r²SCAN predicts that an ordered alloy with Ge on 1 of 16 Cu sites in Cu (Fm-3m) (neutral Cu15Ge cell of symmetry Im-3m) (remark: good to about 1 Å³) has a volume change per Ge atom relative to the pure host of 3.5 Å^3.